Computed values

1. MgYCu4 [F-43m]: PBEsol density of states within about 0.4 eV of the Fermi level 0.457 states/eV per atom
2. Cu₂YBaGe₂ [P-3m1], neutral V_Ba, relative to the pure elements, supercell of 24 atoms: optB88-vdW (remark: doubtful: it includes the strain energy of another functional's geometry) defect formation energy 3.6 eV
3. AlBNP [R3m], neutral Oᵢ, relative to the pure elements, supercell of 64 atoms: MACE-MPA-0+D3(BJ) (machine-learned potential) defect formation energy -2.2 eV
4. Ta₂Zn₃O₈ [C2/c], Pd_Ta, 1 out of 4: LDA (remark: doubtful: it includes the strain energy of another functional's geometry) substitution energy 10.5 eV